DFT results

[GGA-PBEsol] Nb5Fe [P4/mmm, #123]: density of states within about 0.4 eV of the Fermi energy = 0.989 states/eV per atom, degree of spin polarisation around EF = 6.57 %, largest atomic spin magnetic moment = 0.992 Bohr magnetons
[HSE] HfPd2 [Fmmm, #69]: density of states within about 0.4 eV of the Fermi energy = 0.432 states/eV per atom
[GGA-PBEsol] Sc4BiSb3Se4 [I4mm, #107]: density of states within about 0.4 eV of the Fermi energy = 0.437 states/eV per atom
[r2SCAN+D3(BJ)] MgGa [Cmmm]: density of states within about 0.4 eV of the Fermi energy = 0.306 states/eV per atom
[optB88-vdW] Pd5Ag4 [I4/mmm, #139]: density of states within about 0.4 eV of the Fermi energy = 0.683 states/eV per atom
[vdW-DF-cx] ordered CdNSe0.5S2.5 [P1, #1]: density of states within about 0.4 eV of the Fermi energy = 0.174 states/eV per atom
[OFR2] NbVCl6 [I4/mmm, #139] (remark: not the ground state): density of states within about 0.4 eV of the Fermi energy = 0.494 states/eV per atom, largest atomic spin magnetic moment = 2.244 Bohr magnetons
[PBEsol+D3(BJ)] MgInGa4S8 [F-43m, #216]: density of states within about 0.4 eV of the Fermi energy = 0.185 states/eV per atom
[GGA-PBEsol] MgAuAl [F-43m, #216]: density of states within about 0.4 eV of the Fermi energy = 0.386 states/eV per atom, highest zone-center phonon frequency of the computed cell = 281.0 cm^-1
[r²SCAN] ordered In1.5Ga1.5AsBi2 [Pmm2, #25], on the lattice of In3Ga3As2Sb4: density of states within about 0.4 eV of the Fermi energy = 0.077 states/eV per atom
[optB88-vdW] BaZnGe [Cmcm, #63]: density of states within about 0.4 eV of the Fermi energy = 0.379 states/eV per atom
[r2SCAN+SOC] WAl [P-1, #2], on the lattice of WPt: density of states within about 0.4 eV of the Fermi energy = 0.462 states/eV per atom